Calculated properties

HSE06 predicts that Zr on Hf's site next to Zr on Hf's site in HfO2 (Pca21) (charge -1, spin 1/2, about C1 symmetry, nucleus: Hf with 7 O at 2.04 to 2.27 Å, 3.52 Å from the atom with the most spin) (remark: hardly checked against measurements for such a metal; the electron may be partly the host's own; the isotropic part lacks core polarization) has an isotropic ¹⁷⁷Hf hyperfine coupling a of 11.5 MHz and an axial ¹⁷⁷Hf hyperfine coupling b (A∥ = a + 2b) of 0.33 MHz.